Calculated properties

amorphous indium gallium zinc oxide with an atomic ratio of In:Ga:Zn = 1:1:4, O atom (bonded to 1 In, 1 Ga and 1 Zn; 2.92 Å from the defect) at an O vacancy holding two H (charge 0; as two H on metals; the missing O was bonded to 1 In, 1 Ga and 2 Zn; nearest metals Ga at 1.8 Å, Zn at 2.1 Å, In at 2.4 Å, Zn at 2.6 Å and Ga at 3.3 Å) | HSE06 on r²SCAN geometries (remark: such values missed their lab check; a learned potential made the glass) | electric quadrupole coupling constant C_Q of the O-17 nucleus: 5.18 MHz
aniline adsorbed on α-cristobalite SiO2(101) with 4.9 NH2 per nm², molecularly adsorbed at 0.61 per nm² | r²SCAN+rVV10 (remark: the surface is metastable, as it has a lower form) | adsorption-induced deformation energy of the surface: 0.07 eV | adsorbate strain energy (distortion/interaction analysis): 0.02 eV | interaction energy of the strained adsorbate and surface in the distortion/interaction analysis: -0.83 eV | nonlocal vdW term of the adsorption energy: -0.30 eV
bare cubic TaN(100), distorted, etch step *NH2 + *NH → *N + NH3(g) (NH3 forming from NH2 and a neighbouring NH; once the site has reacted with 3 HCl), 1.54 nm² surface cell | rev-vdW-DF2//r²SCAN+rVV10 (remark: not checked against measurements; a better way to the gas may need less; its electronic state is in doubt; other bonds change too; the ideal slab's distortion is peculiar to this cell; the reference surface relaxed to a lower form) | energy to desorb the gaseous product: 1.87 eV
polar orthorhombic (Pca21) HfO2 with S on 6.25% of the anion sites, fully relaxed Hf32O60S4 supercell, single-domain, x_1 along the long axis and x_3 along P, with P referenced to fluorite | PBEsol (remark: not checked against measurements) | C44: 55 GPa | C55: 89 GPa | C66: 122 GPa
ordinary Si-Si bond with an additional fluorine atom close to the interface between SiO2 and fully relaxed Si0.5Ge0.5(001), 0.7 Å deep in Si0.5Ge0.5, measured from interface 2 | HSE06 (remark: one site in one model; the passivant doesn't stay bonded at the defect; not checked against measurements) | E_b vs. free F atom (E_F = E_v + E_g/2 in Si0.5Ge0.5, > 0 if bound): 3.64 eV | F binding energy E_b (free-atom reference, positive if bound, E_F at the Si0.5Ge0.5 CBM): 4.10 eV
Ru(CH2CHCHCH2)(PhEt) adsorbed on Ru(10-15) precovered with 5.9 NH per nm², 1.69 nm² cell, PhEt: ethylbenzene | r²SCAN+rVV10//rev-vdW-DF2 (remark: the same calculation in rev-vdW-DF2 missed its lab check on clean surfaces; the layer rearranges into a higher form than its reference, and a lower one may exist; the search may have missed a lower arrangement of the layer) | ΔE_ads (negative for stable adsorption): -3.21 eV | adsorption energy difference from the bare surface (positive if weaker): 1.86 eV
O vacancy near the interfaces of Hf0.5Zr0.5O2 over SiO2 on Si(001), 0.1 Å into the amorphous SiO2 from interface 2, the first interface of SiO2 with Hf0.5Zr0.5O2, at a site bonded to 1 Hf + 1 Si + 1 Zr | HSE06 (remark: one site in one model; this method missed its lab check; includes rebonding) | offset ΔQ of the potential energy minima in the configuration coordinate diagram, +1/0: 13.4 amu^½ Å
amorphous In-Ga-Zn oxide (In:Ga:Zn = 3:2:1), Zn atom (bonded to 4 O at 1.89 to 2.11 Å), defect-free, quenched sample 8 | HSE06 on r²SCAN geometries (remark: such values missed their lab check; a learned potential made the glass) | ⁶⁷Zn quadrupolar coupling constant C_Q: -28.3 MHz
grain-boundary Cu in bcc W, S3 (111)[1-10] symmetric tilt boundary, preferred segregation site, areal solute density 1/0.70 nm⁻² | r2SCAN | shortest Cu-W distance from the solute: 2.30 Å | Bader charge on the Cu solute atom: -0.59 e | V_Voronoi of the Cu solute: 13.7 Å3
4H-SiC (P63mc) with a substitutional O concentration of 1.3×10²¹/cm³ (2.78% of Si lattice sites), neutral charge state, periodic dopant images, hexagonal site coordinated by 4 C, cell held at the pristine r2SCAN lattice, point symmetry m (Cs), SOC neglected | LAK on r²SCAN geometries (remark: not checked against measurements; another form is close in energy, and other methods may prefer it) | conduction electron group velocity as a fraction of the undoped band's at the filling level for one electron per dopant atom, corrected for folding by the dopant superlattice: 0.92 | spectral weight retained by the unfolded CB at the energy that one electron per dopant would fill it to: 80 % | O character of the CB (at E_F for 1 e⁻ per dopant): 2.2 % | CB weight on replaced host atom (undoped, at E_F for n = N_dopant): 2.0 %
rock-salt CaO with 1 Ba for Ca in 16 formula units, stress-free, space group Im-3m, pseudocubic axes a ≤ b ≤ c | PBEsol on r²SCAN+rVV10 geometries (remark: not checked against measurements) | average oxygen Born charge along a: -2.39 e | average Born effective charge of O along the b axis: -2.39 e | mean Born effective charge Z*_cc of O: -2.39 e
oxygen vacancy near the a-La2O3/a-SiO2 interface, distance to interface 1 = 6.1 Å, in a-La2O3, La coordination number 4 | HSE06 (remark: one site in one model; includes a wider rearrangement of the stack; not converged with the cell's size; this method missed its lab check) | effective U for charge state 0: 0.00 eV
NbN (space group P-6m2), vacancy-assisted calcium migration, occupying the Nb lattice site, associated with a missing Nb atom | RPBE on r²SCAN geometries (remark: not checked against measurements; a structure wasn't relaxed in its final electronic state; activation energies built on it missed their lab check) | E_m in the (001) plane: 2.93 eV | upper-bound activation energy for migration in three dimensions: 3.32 eV | highest saddle-point energy for solute jumps, relative to the most stable solute–vacancy pair: 1.00 eV
rock salt AlN with In on 16.7% of the cation sites and Y on 16.7% of the cation sites, stress-free, one quasi-random Al32In8Y8N48 cell | r2SCAN (remark: the same calculation in r2SCAN+rVV10 missed its lab check) | ΔE relative to wurtzite: 418.6 meV per formula unit
amorphous indium gallium zinc oxide with an atomic ratio of In:Ga:Zn = 2:1:3, O atom (neighbours Ga at 1.89 Å (which has 4 O), Zn at 1.96 Å (4 O), Zn at 2.07 Å (4 O), In at 2.38 Å (3 O); 3.18 Å from the defect) at an O vacancy (charge 0; the missing O was bonded to 2 In and 2 Zn; nearest metals In at 1.6 Å, Zn at 1.8 Å, In at 2.3 Å, Zn at 2.5 Å and Zn at 3.4 Å), spectral broadening 1 eV, measured ZnO peak used as the energy calibration standard | r²SCAN with a full core hole (remark: not checked against measurements; a learned potential made the glass) | O K-edge absorption intensity at the top of peak 1 of 3 (as a cross section): 1.15 Mb | σ_abs at O K-edge peak 2 of 3: 0.63 Mb | σ_abs at the 3rd of 3 O K-edge peaks: 0.43 Mb
the aqueous equilibrium [Ba(H2O)9]²⁺ + C3H2O4²⁻ ⇌ [Ba(C3H2O4)(H2O)8] + H2O, ligand, in any protonation state: malonate | ωB97M-V/SMD//B3LYP-D4 with no outer waters (remark: this method missed its lab check; the method's mean absolute error on like measurements is 9.3 log units) | base-10 logarithm of the binding constant K at 25 °C: 3.9 | standard reaction free energy ΔG° at 25 °C: -22.5 kJ mol⁻¹
Al vacancy near the SiO2/polar-Al0.25Ga0.75N interfaces, 3.9 Å into Al0.25Ga0.75N from interface 2, N-polarity (000-1) face of Al0.25Ga0.75N touching SiO2, 4 bonds to N | HSE06 (remark: one site in one model) | net spin polarization N↑ − N↓ in charge state -2: 1 μ_B | smallest N-N interatomic distance across the vacant site (charge state -2): 3.49 Å | largest local magnetic moment by Hirshfeld analysis, on N, charge state -2: 0.75 μ_B
bare TiO2 rutile (110) surface, O atom (in CH3O; bonded to C, and to Ti of the surface) of the adsorbed product of the step MeOH → OMe* + H* (MeOH dissociates at a bond to H), 0.87 nm⁻² coverage | HSE06 ΔSCF on r²SCAN+rVV10 geometries (remark: the product may have lower forms) | BE(O 1s) relative to E_vac of the surface prior to adsorption (single-line experimental calibration): 537.03 eV | O 1s binding energy shift relative to the substrate peak: 0.89 eV
abstraction transition state of SiH2Cl2(g) + Br(g) → SiHCl2(g) + HBr(g), along the doublet reaction coordinate | ωB97X-D3(BJ) | absolute frequency of the imaginary mode: 54 1/cm | net Hirshfeld charge on the first reactant moiety: 0.09 e | net unpaired spin population on the atoms from the first reactant: 0.95
homogeneous gas-phase protolytic reaction between Zn(C2H5)2 and H2O2 producing Zn(C2H5)(OOH) and C2H6 | CCSD(T)//ωB97X-D3(BJ) | Δ_rH(298 K): -77.8 kJ mol⁻¹
deposition of solid Mo from gaseous Mo(C6H6)2 and NH3 by Mo(C6H6)2 + 6 NH3 → Mo + 6 HCN + 6 CH4, with all other species gaseous | CCSD(T) with measured sublimation enthalpies | enthalpy change of the reaction at 298 K: 2.88 eV
homogeneous gas-phase protolytic reaction between SiF4 and CH3CH2OH producing SiF3OCH2CH3 and HF | transition-state theory with Eckart tunneling on PW6B95-D3(BJ)//ωB97X-D3(BJ) (remark: the same calculation in ωB97M-V missed its lab check on rates) | log₁₀ of the second-order rate constant (cm³ molecule⁻¹ s⁻¹) in the infinite-pressure limit at 100 °C: -24.3 | log₁₀ of the second-order rate constant (cm³ molecule⁻¹ s⁻¹) in the infinite-pressure limit at 200 °C: -22.2 | log₁₀ of the second-order rate constant (cm³ molecule⁻¹ s⁻¹) in the infinite-pressure limit at 300 °C: -20.8 | log₁₀ of the second-order rate constant (cm³ molecule⁻¹ s⁻¹) in the infinite-pressure limit at 400 °C: -19.8
Zn on Hf's site near the interface of amorphous HfO2 on amorphous InGa3Zn2O8, 1.3 Å into the amorphous HfO2 from interface 2, at a site bonded to 6 O | HISS (remark: one site in one model; not converged with the cell's size; the same calculation in HSE06 missed its lab check) | effective U for charge state -1: 0.20 eV
gas-phase ligand exchange Cu(hfac)(cod) + AlH3 → CuH(cod) + AlH2(hfac), cod: 1,5-cyclooctadiene, hfac: hexafluoroacetylacetonate | ωB97X-D3(BJ) | internuclear separation of the reacting Cu–O bond in the first reactant: 1.99 Å | BO_Mayer(Cu–O) of the reacting bond in reactant 1: 0.80 | q_Hirshfeld(Cu) in the first reactant: 0.42 e | internuclear distance of the reacting Al–H bond in the second reactant: 1.59 Å | Al-H Mayer BO (reacting bond, reactant 2): 0.95 | q(Al) (Hirshfeld, second reactant): 0.49 e